Simulation summary

ordered RbK0.5Na0.5CuP in Pm | r2SCAN | electron effective mass m* 0.49 mₑ